Task: estimate the scalar-relativistic PBE0 result for the isolated neutral Cl–Cr diatomic system (lowest state found, E(AB) − E(A) − E(B)) (remark: not checked against measurements).
Answer: interatomic potential at 1.1 Å 44.06 eV, interatomic potential at 1.2 Å 28.61 eV, interatomic potential at 1.3 Å 17.97 eV, interatomic potential at 1.4 Å 10.58 eV, interatomic potential at 1.5 Å 5.404 eV and interatomic potential at 1.6 Å 1.860 eV

Q: What does PBEsol give for wurtzite GaN with Sc on 33.3% of the cation sites, with the dopants confined to every second basal plane (stress-free, Ga32Sc16N48 cell, lowest unconstrained path found for polarization reversal in 48 formula units) (remark: not checked against measurements)?
A: The transition-state energy for polarization switching, relative to the initial polar state is 81.7 meV per formula unit.

Task: estimate the ωB97M-V//r²SCAN+rVV10 result for the reaction H* + H* → H2(g) (recombinative desorption) at neighbouring atoms of two dimers in one row (Si-H and Si-H) on H-covered Si0.75Ge0.25(001) 2×1 surface, epitaxially strained by −1.0% to match Si (slab model with a 2.36 nm² lateral cell) (remark: not checked against measurements; one random arrangement of the alloy).
Answer: reaction energy with products at infinite separation 2.75 eV, reaction energy with products still adsorbed 2.70 eV and ΔE_des of the gaseous product 0.05 eV

Task: estimate the HSE06 on r²SCAN geometries result for an O atom (bonded to 2 Ga; to 2 Ga and 1 Zn without the defect; 2.49 Å from the defect) at an O vacancy holding two H (charge +2; as one H on metal and a hydroxyl; the missing O was bonded to 3 Ga; nearest metals Ga at 1.6 Å, Ga at 2.0 Å, Ga at 2.7 Å, Ga at 3.4 Å and Ga at 3.4 Å) in amorphous Ga-Zn-O with Ga:Zn = 2:1 (remark: such values missed their lab check; a learned potential made the glass; includes a lasting rearrangement of the glass).
Answer: ¹⁷O quadrupole coupling constant (C_Q) -6.30 MHz

Q: What does r2SCAN give for an extra Ga atom in OSG (SiCOH) in which one quarter of the bridges are CH2 (in the 0 charge state, mean over the most stable site of each cell) (remark: the glass is a bond-switching model)?
A: The QTAIM charge of Ga is 0.11 e and the net spin magnetization is 1 μB.

Q: What does transition-state theory on ωB97M-V//r²SCAN+rVV10 give for the etch step *OH + *OH → *O + H2O(g) (H2O forming from OH and a neighbouring OH; once the site has reacted with 2 HF) on unmodified anatase TiO2(101) (periodic surface cell, 1.16 nm² in area) (remark: not checked against measurements; the initial surface may have a lower form; the products lie above the transition state)?
A: The log10(k [s⁻¹]) of the activated step at 25 °C is -0.4, the log10(k [s⁻¹]) of the activated step at 250 °C is 4.9 and the log10(k [s⁻¹]) of the activated step at 600 °C is 7.7.

Q: What does r2SCAN give for the γ-line for a rigid shift of 1/2[11-1] on the (112) plane of AlRh (#221) (remark: not checked against measurements; the energy rises all the way to the end)?
A: The unstable stacking energy, atoms relaxed only perpendicular to the fault plane is 1567 mJ/m² and the u_max/u_slip on the γ-line, with relaxation only perpendicular to the slip plane is 1.

Task: estimate the scalar-relativistic Hartree-Fock result for the isolated neutral Cd–Ir diatomic system (lowest state found, E(AB) − E(A) − E(B)) (remark: not checked against measurements).
Answer: interatomic potential at 0.4 Å 8190.6 eV, interatomic potential at 0.45 Å 5675.8 eV, interatomic potential at 0.5 Å 4055.1 eV, interatomic potential at 0.6 Å 2224.2 eV, interatomic potential at 0.7 Å 1277.5 eV and interatomic potential at 0.8 Å 748.7 eV

Q: What does r²SCAN with semicore states give for an O atom (bonded to 3 In and 1 Ga at 1.94 to 2.24 Å) in underdense amorphous InGaZnO4 of density 4.75 g/cm³ (quenched, defect-free, sample ID 5) (remark: such values missed their lab check; a learned potential made the glass; the sign means little, as η is near 1)?
A: The ¹⁷O quadrupole coupling constant (C_Q) is 2.34 MHz.

Q: What does PBEsol ΔSCF on r²SCAN+rVV10 geometries give for a C atom (in CHCl2HfO2; bonded to H and 2 O) of the adsorbed product of the step O-HfCl3* + HCOOH → O-HfCl2(O2CH)* + HCl (earlier: HfCl4 binds at O-H and loses Cl as HCl) on α-cristobalite SiO2(101) with 4.9 Q³ silanols/nm² (θ = 0.61 nm⁻²) (remark: not checked against measurements; the product may have lower forms; less sure, as electrons probably drifted into a level that the hole pulls down)?
A: The ΔBE(C 1s) vs. C bonded to H and 2 O in HCOOH(g) is -0.72 eV.

Task: estimate the DD-PBE0 result for N on O's site in amorphous In-Ga-Zn oxide (In:Ga:Zn = 2:1:2) (at an O site originally bonded to Ga at 1.78 Å, Ga at 1.91 Å, In at 2.15 Å) (remark: a learned potential made the glass; not checked against measurements, and a related check on crystals missed; one site in one model).
Answer: O vacancy filling energy relative to ½N2 (q = 0 empty, q = -1 filled, EF at the CBM, negative if exothermic) 0.95 eV and O vacancy filling energy relative to ½N2 (q = +2 empty, q = -1 filled, EF at the CBM, negative if exothermic) 0.62 eV

Q: What does rev-vdW-DF2 give for dissociation of adsorbed SiH3Cl into adsorbed SiH2Cl and an adsorbed H atom on Si-terminated MnP-type RhSi(011) (axes b < a < c)?
A: The length of the breaking Si-H bond in the transition state is 1.59 angstrom, the rigid-slab imaginary frequency at the first-order saddle point, given as a positive number is 45 cm-1, the net QTAIM charge on the adsorbate in the transition state is -0.02 e and the zero-point energy contribution to the forward activation barrier is 0.00 eV.

Task: estimate the PBE0-D3(BJ)//ωB97X-D3(BJ) result for the loss of NCO from Hf(NCO)2 to give Hf(NCO) in the gas phase (remark: not checked against measurements).
Answer: D_0 5.37 eV

Task: estimate the harmonic transition-state theory on rev-vdW-DF2 result for the reaction AlH3(N(CH3)3)* → AlH3* + N(CH3)3* on Ir(111) precovered with 11.6 Al per nm² (slab area 1.03 × 10⁻¹⁴ cm² per cell) (remark: this method missed its lab check on clean surfaces' barriers; the barrier may be too high, as the path starts above the reactants' lowest state; the saddle has no imaginary mode on a rigid slab; the search may have missed a lower arrangement of the layer; may be too fast, as any rise to the separated fragments isn't counted).
Answer: log10 of the reaction probability per gas-surface collision at 300 °C 0.0

Task: estimate the transition-state theory on optB88-vdW//r²SCAN+rVV10 result for the reaction HfCp(NMe2)3 → Hf(C5H5)(NMe2)2* + NMe2* (HfCp(NMe2)3 = (cyclopentadienyl)tris(dimethylamido)hafnium) at a full inhibitor layer of butanethiol (bound by BuSH → C4H9* + S* + ½ H2; 2.7 per nm²) on bare W(110) (1.48 nm² cell, gas at 10 Pa) (remark: not checked against measurements; an unconfirmed saddle; the inhibitors move aside, over an unknown barrier; the product can fall back, so it assumes a further step that takes 1 s; with estimated vibrations).
Answer: log10(r_net / s⁻¹) per site at 150 °C, competing reactions neglected -21.1, log10(r_net / s⁻¹) per site at 250 °C, competing reactions neglected -20.9 and log10(r_net / s⁻¹) per site at 350 °C, competing reactions neglected -20.7

Q: What does ωB97M-V//ωB97X-D3(BJ) give for dissociative electron attachment to gas-phase AlOCl yielding Cl⁻ and AlO (remark: not checked against measurements)?
A: The thermodynamic threshold (T = 0 K) is 0.78 eV.

Task: estimate the HSE06 result for a vacancy–B defect pair (v_Ga–B_Ga) in GaN (charge -2, spin 1/2, about C1 symmetry, nucleus: Ga with 4 N at 1.93 to 1.99 Å, 4.36 Å from the atom with the most spin) (remark: the isotropic part lacks core polarization).
Answer: isotropic hyperfine parameter a(⁶⁹Ga) 38.4 MHz and ⁶⁹Ga anisotropic hyperfine parameter b (A∥ = a + 2b) 6.50 MHz

Q: What does r²SCAN+rVV10 give for one NO molecule in a-C:H with a hydrogen content of 36 at.% (simulation cell C96H54) (saddle point at a single cell's diffusion bottleneck, whose center is 1.56 Å from the closest atom of the guest-free glass, closest contact d(N–H) = 1.91 Å) (remark: the glass is a bond-switching model; the search can miss sites where the gas takes an electron or reacts; the gas reacts beyond the saddle)?
A: The harmonic vibrational frequency of the guest's highest mode with the glass atoms frozen is 1830 cm-1, the harmonic wavenumber ν̃ of the 2nd highest guest mode in a rigid glass matrix is 380 cm-1, the 3rd highest harmonic vibrational wavenumber of the guest in the rigid glass is 260 cm-1, the 4th highest harmonic frequency of the guest (host atoms fixed) is 210 cm-1 and the 5th highest harmonic frequency of the guest (host atoms fixed) is 200 cm-1.

Q: What does collision-limit rate theory on PBE0-D3(BJ)//ωB97X-D3(BJ) give for the ligand-exchange channel of the gas-phase HfF4 + SiH3N(CH3)2 reaction leading to Hf(N(CH3)2)F3 + SiH3F (remark: not checked against measurements; no saddle was found, and the real rate may be far lower; a second search found a slower path, over a saddle)?
A: The upper bound on log10(k∞/cm³ molecule⁻¹ s⁻¹) at 100 °C is -12.7, the upper bound on log10(k∞/cm³ molecule⁻¹ s⁻¹) at 200 °C is -12.0, the upper bound on log10(k∞/cm³ molecule⁻¹ s⁻¹) at 300 °C is -11.5 and the upper bound on log10(k∞/cm³ molecule⁻¹ s⁻¹) at 400 °C is -11.2.

Task: estimate the RPBE//rev-vdW-DF2 result for the surface reaction CH3NC(CH3)NCH2(ads) + O(ads) → CH3NC(CH3)NCH(ads) + OH(ads) on Co(0001).
Answer: ΔE‡ from the separately adsorbed reactants 1.01 eV

Task: estimate the r²SCAN+rVV10 result for wurtzite Al0.83Sc0.17N with La on 16.7% of the cation sites (stress-free, one quasi-random Al32Sc8La8N48 cell, uniform polarization reversal through the layered hexagonal structure).
Answer: volume per cation at the transition state 24.32 Å^3, ratio of lattice constants c/a at the transition state 1.290 and calculated electronic band gap (at the transition state) 1.72 eV

Q: What does HSE06 on r²SCAN geometries give for a Ga atom (neighbours O at 1.86, 1.93, 1.98 and 1.99 Å; nearest metal Ga at 2.83 Å; 1.75 Å from the defect) with the most spin in its sphere at an O vacancy (charge +1; the missing O was bonded to 1 Ga and 2 Zn; nearest metals Ga at 1.8 Å, Zn at 2.1 Å, Zn at 2.3 Å, Zn at 3.2 Å and Ga at 3.4 Å) in amorphous Ga-Zn-O with Ga:Zn = 1:2 (remark: a learned potential made the glass; it may ionize in a larger cell; this form is never the stable one in HSE06)?
A: The Ns↑ − Ns↓ in the atom's PAW sphere is 0.084 electrons, the l = 1 projected spin population in the atom's PAW augmentation sphere is 0.059 electrons and the d-orbital spin population in the atom's PAW sphere is 0.011 electrons.

Task: estimate the r2SCAN result for an O atom (bonded to 1 In, 1 Ga and 2 Zn; 3.74 Å from the defect) at interstitial H (charge -1; as a hydroxyl; nearest metals Ga at 2.5 Å, In at 2.5 Å, In at 2.6 Å, In at 2.7 Å and Zn at 2.8 Å) in amorphous indium gallium zinc oxide with an atomic ratio of In:Ga:Zn = 1:1:4 (remark: not checked against measurements; a learned potential made the glass; it may ionize in a larger cell; metals trap two of the electrons, and in HSE06 such forms are almost never as stable as charge +1; includes a lasting rearrangement of the glass; without the cell's charged background, about 0.2 eV higher per unit of positive charge; with the core hole its sign may differ).
Answer: initial-state chemical shift of the O 1s binding energy from its mean in the defect-free film -0.17 eV and change in the atom's initial-state O 1s binding energy on introducing the defect -0.15 eV

Task: estimate the LAK on r²SCAN geometries result for an O atom (bonded to 2 In and 2 Zn; 3.85 Å from the defect) at interstitial H (charge -1; as a hydroxyl; nearest metals Ga at 2.3 Å, In at 2.4 Å, In at 2.6 Å, Zn at 2.7 Å and In at 2.7 Å) in amorphous indium gallium zinc oxide with an atomic ratio of In:Ga:Zn = 4:1:1 (remark: such values missed their lab check; a learned potential made the glass; metals trap two of the electrons, and in HSE06 such forms are almost never as stable as charge +1).
Answer: ¹⁷O quadrupole coupling constant (C_Q) 1.73 MHz